MACE-MPA-0+D3(BJ) (machine-learned potential) run on Li2TaNbO6 in R-3, no. 148, +4.5% uniaxial strain along [0001], other dimensions held finished: E_strain = 16.95 meV/atom, σ_uniaxial (tensile > 0) = 11.14 GPa
PET-OMat-S (machine-learned potential) run on HfTiVN3 in P3m1, no. 156, -1.6% biaxial strain in the (10-10) plane finished: average volume per atom = 9.9 Å³/atom
DFT (PBEsol) run on Y2NAs in P3m1, no. 156 finished: hole effective mass m_h* harmonically averaged over directions = 1.304 mₑ
DFT (PBEsol) run on HfZrN2 in P4/nmm, no. 129 finished: lowest zone-centre optic mode frequency (negative when imaginary) = 116.0 cm^-1
DFT (PBE) run on rhombohedral Sb in R-3m finished: unit cell dimension a = 4.377 Å, cell parameter along the c axis = 11.49 Å, mass density = 6.363 g cm⁻³, mean nearest-neighbor separation = 2.954 Å, min. Sb–1NN distance = 2.954 Å, maximum first-shell Sb–neighbour separation r_max = 2.954 Å [experiment: a = 4.307, c = 11.273 Å (trigonal), density 6.6 g/cm³ (specific gravity)]
DFT (PBEsol) run on TaWC2 in R-3m, no. 166, +0.8% uniaxial strain along [1-100] finished: DOS near E_F (about ±0.2 eV) = 0.372 states/eV per atom, mean carrier speed at the Fermi energy = 7.422 10⁵ m/s, E_strain = 1.050 meV/atom, σ_uniaxial (tensile > 0) = 3.784 GPa
PET-MAD-S 1.6 (machine-learned potential) run on InAlSb2 in P-4m2, no. 115 finished: bulk modulus B_0 = 46 GPa
DFT (PBE) run on pyrite-type osmium diselenide (remark: doubtful) finished: DOS near E_F (about ±0.4 eV) = 0.081 states/eV per atom
DFT (PBEsol) run on ZrS2, sheet finished: ionization energy = 6.37 eV
DFT (PBE) run on CoAuSi4 in R-3m, no. 166 finished: DOS near E_F (about ±0.2 eV) = 0.359 states/eV per atom
rev-vdW-DF2 run on TiSn3S3Se5 in P3m1, no. 156 finished: unit cell dimension a = 3.729 Å, cell parameter along the c axis = 23.98 Å, mass density = 5.148 g cm⁻³, mean nearest-neighbor separation = 2.630 Å
DFT (PBE) run on TaNbP2 in Pmm2, no. 25 finished: bulk modulus B_0 = 193 GPa